formula; space group; method; intensity reflection coefficient at 450 nm [%]; intensity reflection coefficient at 550 nm [%]; intensity reflection coefficient at 633 nm [%]; intensity reflection coefficient at 650 nm [%]
YHf4N6; Cmcm; r²SCAN; 22; 16; 11; 10